{"formula": "wurtzite aluminium nitride", "sg": "P63mc", "case": "Va_Al–Ga_Al, charge -1, spin 1, about C1 symmetry, nucleus: Ga with 4 N at 1.91 to 1.95 Å, part of the defect, 3.78 Å from the atom with the most spin", "xc": "HSE", "e²qQ/h for ⁶⁹Ga [MHz]": -11.0, "quadrupolar asymmetry parameter ηQ": 0.69, "net spin within the atom's Voronoi cell [electrons]": -0.002, "s contribution to the site's PAW-sphere spin magnetisation [electrons]": -0.005, "net p-electron spin within the atom's projector augmented-wave sphere [electrons]": -0.010, "atomic d spin population ρd (PAW sphere) [electrons]": 0.010}
{"formula": "hexagonal elemental ruthenium", "sg": "P63/mmc", "case": "Cu–Cu solute pair (both atoms on Ru lattice sites), periodic simulation cell of 96 sites", "xc": "PBEsol on rescaled r2SCAN geometries", "remark": "the same calculation in r2SCAN missed its lab check on indium's pairs in Cu and Ag", "binding energy of the lowest-energy configuration found (positive = attractive) [eV]": 0.231}
{"formula": "single hydrogen atom at an oxygen vacancy site in amorphous In-Ga-Mg oxide, cation ratio In:Ga:Mg = 1:1:1", "xc": "HSE06 (relaxed in HSE06)", "remark": "a learned potential made the glass; not checked against measurements", "standard deviation among sites of the energy per H to fill the vacancy from gaseous H2, empty vacancy at q = 0, filled vacancy at q = +1, Fermi level at the conduction band edge [eV]": 0.45, "standard deviation among sites of the energy per H to fill the vacancy from gaseous H2, empty vacancy at q = +2, filled vacancy at q = +1, Fermi level at the conduction band edge [eV]": 0.46}
{"formula": "H-terminated Ge(001)-(2×1)", "case": "band of the antisymmetric Ge-H stretch of GeH2 bonded to two Ge (2 modes per cell) at the reacting site before the step H* + H* → H2(g) (with both atoms from the first of two neighbouring top atoms that aren't dimerised (GeH-H and GeH-H); each site atom also has an outer H), 2.6 nm² per periodic cell", "xc": "rev-vdW-DF2", "remark": "not checked against measurements", "infrared intensity per cell for polarization perpendicular to the surface [km/mol]": 13}
{"formula": "missing O atom with N added, near the boundary of amorphous SiO2 on amorphous InGaZnO4 (model 2)", "case": "within non-crystalline InGaZnO4, 1.3 Å from interface no. 2", "xc": "r²SCAN", "remark": "one site in one model; the glass itself may hold the carrier; the defect moves or rebonds away from this site; includes a wider rearrangement of the stack; the same calculation in HSE06 missed its lab check", "Et − Ev (+2/-1), a-InGaZnO4 [eV]": 1.14}
{"formula": "amorphous In-Zn oxide (In:Zn = 5:1)", "case": "O atom (bonded to 3 In and 1 Zn; to 2 In and 1 Zn without the defect; 3.17 Å from the defect) at interstitial H (charge -1; as a hydroxyl; nearest metals Zn at 2.4 Å, Zn at 2.4 Å, Zn at 2.5 Å, In at 2.5 Å and In at 3.1 Å)", "xc": "LAK on r2SCAN geometries", "remark": "such values missed their lab check; a learned potential made the glass; metals trap two of the electrons, and in HSE06 such forms are almost never as stable as charge +1; includes a lasting rearrangement of the glass", "¹⁷O QCC (C_Q) [MHz]": -1.77}
{"formula": "vacancy-compensated Be-doped Pca2₁ Hf0.5Zr0.5O2, Be on 3.12% of cation sites and vacancies on 1.56% of O sites", "case": "(001) film, 0% biaxial strain, Zr16Hf15BeO63 SQS cell, homogeneous polarization switching via Pbcm with O crossing the cation planes", "xc": "r²SCAN", "remark": "not checked against measurements", "ferroelectric switching energy barrier [meV per formula unit]": 158.0, "energy difference between the reversed and initial states at fixed dopant positions [meV per formula unit]": 0.9, "c-axis spontaneous polarization, half the polarization change on switching [μC/cm2]": 72.4}
{"formula": "hexafluoroacetylacetone (enol) adsorbed on hydroxylated wurtzite ZnO(0001), with 5.6 bridging OH per nm²", "case": "molecular adsorption, coverage 0.92 nm⁻²", "xc": "rev-vdW-DF2//r2SCAN+rVV10", "remark": "not checked against measurements; the slab has an unscreened polarization field; a bond of the surface opens", "binding energy to the surface (negative if bound) [eV]": -2.05}
{"formula": "aqueous oxidation of the Si-Sb bond of SiH2(OH)-SbH2 (a cluster model of antimony-doped silicon) by H2O2 with NH3", "case": "3 extra explicit H2O, preassociated etchant at 1 mol/L, multistep oxidation", "xc": "PBE0-D3(BJ)/SMD//B3LYP-D4", "remark": "this method missed its lab check; in ωB97M-V/SMD it lies below a neighboring minimum, so is no barrier from that side", "ΔG of TS2 vs. separated reactants (Si–Sb cleavage, 25 °C) [kJ mol⁻¹]": 32.2}
{"formula": "MgAl2O4 spinel", "sg": "Fd-3m", "case": "Ir on Mg's site", "xc": "HSE", "remark": "a further charge may be stable", "highest stable charge q [e]": 3, "minimum stable charge state [e]": -3}
{"formula": "clean (10-10)-oriented GaN surface", "case": "surface Ga atom (bonded to 3 N, and to O of the adsorbate; level with the adsorbate-free surface's top heavy atom; Ga-N 1.91 to 1.94 Å, Ga-adsorbate O 2.08 Å) beside intact adsorbed CO2, coverage 1.01 × 10¹⁴ cm⁻²", "xc": "PBEsol ΔSCF on r2SCAN+rVV10 geometries", "remark": "its lab check passed, but had no case like this; its calibration, in a metal, may not carry over", "Ga 2p3/2 core ionization energy (relative to the vacuum level of the surface with no adsorbate, calibrated using one experimental peak) [eV]": 1122.49}
{"formula": "a-In–Ga–Zn–O with cation ratio In:Ga:Zn = 3:2:1", "case": "In atom (with a share of the trapped electrons; neighbours O at 2.10, 2.20, 2.27, 2.40 and 2.53 Å; nearest metal In at 3.00 Å; 1.9 Å from the defect) at an O vacancy (charge 0; the missing O was bonded to 3 In and 1 Ga; nearest metals In at 1.9 Å, In at 2.1 Å, In at 2.4 Å, Ga at 2.4 Å and Ga at 3.7 Å)", "xc": "r2SCAN ΔSCF", "remark": "not checked against measurements; a learned potential made the glass; it may ionize in a larger cell", "In 3d core-level shift (CLS) from the mean In binding energy in the pristine film [eV]": -0.74}